Calculated properties

[r2SCAN+rVV10] 5-atom rhodium cluster on the (110) surface of tungsten, most favorable lying-down configuration: smallest Rh-Rh separation within the cluster = 2.79 Å, nearest-neighbor distance to a surface W atom = 2.44 Å, net Bader charge of the cluster = -3.12 e, Hirshfeld-partitioned net spin moment on the supported cluster = 0.0 Bohr magnetons, E_adh (vs. isolated cluster at its as-adsorbed geometry, positive if bound) = 26.62 eV
[r2SCAN+rVV10] a 2-atom Rh cluster on bare α-MoO3(010), lowest flat-lying form: smallest Rh-Rh separation within the cluster = 2.53 Å, nearest-neighbor distance to a surface O atom = 1.99 Å, net Bader charge of the cluster = 1.03 e, Hirshfeld-partitioned net spin moment on the supported cluster = 1.8 Bohr magnetons, E_adh (vs. isolated cluster at its as-adsorbed geometry, positive if bound) = 5.28 eV
[r2SCAN+rVV10] a 3-atom Rh cluster on bare WC(0001), ending in W, lowest flat-lying form: smallest Rh-Rh separation within the cluster = 2.81 Å, nearest-neighbor distance to a surface W atom = 2.45 Å, net Bader charge of the cluster = -1.84 e, Hirshfeld-partitioned net spin moment on the supported cluster = 0.0 Bohr magnetons, E_adh (vs. isolated cluster at its as-adsorbed geometry, positive if bound) = 15.26 eV
[r2SCAN+rVV10] a 6-atom Rh cluster on bare β-Si3N4(0001), lowest flat-lying form (remark: the program warned about an electronic state; the surface is metastable, as it has a lower form): smallest Rh-Rh separation within the cluster = 2.58 Å, nearest-neighbor distance to a surface N atom = 1.96 Å, net Bader charge of the cluster = -0.28 e, Hirshfeld-partitioned net spin moment on the supported cluster = 1.6 Bohr magnetons, E_adh (vs. isolated cluster at its as-adsorbed geometry, positive if bound) = 20.75 eV
[r2SCAN+rVV10] Rh_6/ML-MoSe2 (ML = monolayer), most favorable lying-down configuration (remark: the flat form isn't level): smallest Rh-Rh separation within the cluster = 2.49 Å, nearest-neighbor distance to a surface Se atom = 2.30 Å, net Bader charge of the cluster = 0.04 e, Hirshfeld-partitioned net spin moment on the supported cluster = 3.6 Bohr magnetons, E_adh (vs. isolated cluster at its as-adsorbed geometry, positive if bound) = 8.01 eV
[PBEsol] supported Rh_6 cluster on bare TiN(111), Ti-terminated, lowest-energy 3D or upright configuration (remark: the slab's magnetism may be an artefact): smallest Rh-Rh separation within the cluster = 2.52 Å, nearest-neighbor distance to a surface Ti atom = 2.35 Å, net Bader charge of the cluster = -4.34 e, Hirshfeld-partitioned net spin moment on the supported cluster = 0.0 Bohr magnetons, E_adh (vs. isolated cluster at its as-adsorbed geometry, positive if bound) = 23.26 eV
[r2SCAN+rVV10] cluster of 4 rhodium atoms on the (101) face of α-cristobalite SiO2 bearing 4.9 silicon-bound CH3 groups per square nanometer, lowest-energy 3D or upright configuration: smallest Rh-Rh separation within the cluster = 2.41 Å, nearest-neighbor distance to a surface H atom = 1.85 Å, net Bader charge of the cluster = 0.09 e, Hirshfeld-partitioned net spin moment on the supported cluster = 0.1 Bohr magnetons, E_adh (vs. isolated cluster at its as-adsorbed geometry, positive if bound) = 2.04 eV
[r2SCAN+rVV10] Rh 2-mer on Si(111) with a complete CH3 termination of one CH3 on every top Si atom, lowest-energy 3D or upright configuration (remark: may include a change of the surface itself): smallest Rh-Rh separation within the cluster = 2.46 Å, nearest-neighbor distance to a surface H atom = 1.91 Å, net Bader charge of the cluster = -0.06 e, Hirshfeld-partitioned net spin moment on the supported cluster = 1.7 Bohr magnetons, E_adh (vs. isolated cluster at its as-adsorbed geometry, positive if bound) = 2.12 eV
[r2SCAN+rVV10] 6-atom Rh cluster on the bare GaN(10-10) surface, most favorable lying-down configuration (remark: the flat form isn't level): smallest Rh-Rh separation within the cluster = 2.38 Å, nearest-neighbor distance to a surface N atom = 1.96 Å, net Bader charge of the cluster = 0.10 e, Hirshfeld-partitioned net spin moment on the supported cluster = 3.8 Bohr magnetons, E_adh (vs. isolated cluster at its as-adsorbed geometry, positive if bound) = 11.22 eV
[r2SCAN+rVV10] 2-atom rhodium cluster on the (111) surface of aluminum, lowest-energy configuration found, surface reaction allowed (remark: it reacts with the surface, and a lower structure may well be missing): smallest Rh-Rh separation within the cluster = 2.96 Å, nearest-neighbor distance to a surface Al atom = 2.28 Å, Hirshfeld-partitioned net spin moment on the supported cluster = 0.0 Bohr magnetons, E_adh (vs. isolated cluster at its as-adsorbed geometry, positive if bound) = 9.79 eV
[r2SCAN+rVV10] 5-atom rhodium cluster on the (111) surface of copper, most favorable lying-down configuration (remark: the program warned about an electronic state): smallest Rh-Rh separation within the cluster = 2.43 Å, nearest-neighbor distance to a surface Cu atom = 2.47 Å, net Bader charge of the cluster = -0.54 e, Hirshfeld-partitioned net spin moment on the supported cluster = 5.4 Bohr magnetons, E_adh (vs. isolated cluster at its as-adsorbed geometry, positive if bound) = 11.17 eV
[r2SCAN+rVV10] 4-atom rhodium cluster on the (111) surface of platinum, most favorable lying-down configuration (remark: includes a change of the slab's own moment): smallest Rh-Rh separation within the cluster = 2.56 Å, nearest-neighbor distance to a surface Pt atom = 2.58 Å, net Bader charge of the cluster = 0.64 e, Hirshfeld-partitioned net spin moment on the supported cluster = 5.7 Bohr magnetons, E_adh (vs. isolated cluster at its as-adsorbed geometry, positive if bound) = 11.01 eV
[r2SCAN+rVV10] Rh_5 cluster on graphene, lowest-energy 3D or upright configuration: smallest Rh-Rh separation within the cluster = 2.32 Å, nearest-neighbor distance to a surface C atom = 2.18 Å, net Bader charge of the cluster = 0.47 e, Hirshfeld-partitioned net spin moment on the supported cluster = 5.0 Bohr magnetons, E_adh (vs. isolated cluster at its as-adsorbed geometry, positive if bound) = 2.33 eV
[r2SCAN+rVV10] Rh_n (n = 3) on a fluorinated α-Al2O3(0001) slab with 15.3 bridging F per nm², lowest-energy 3D or upright configuration: smallest Rh-Rh separation within the cluster = 2.33 Å, nearest-neighbor distance to a surface F atom = 2.60 Å, net Bader charge of the cluster = 0.04 e, Hirshfeld-partitioned net spin moment on the supported cluster = 2.9 Bohr magnetons, E_adh (vs. isolated cluster at its as-adsorbed geometry, positive if bound) = 0.50 eV
[PBEsol] a 5-atom Rh cluster on bare cubic TaN(100), distorted, lowest flat-lying form (remark: a soft, vacancy-free slab, unlike the real crystal): smallest Rh-Rh separation within the cluster = 2.59 Å, nearest-neighbor distance to a surface N atom = 2.03 Å, net Bader charge of the cluster = -1.72 e, Hirshfeld-partitioned net spin moment on the supported cluster = 0.0 Bohr magnetons, E_adh (vs. isolated cluster at its as-adsorbed geometry, positive if bound) = 15.13 eV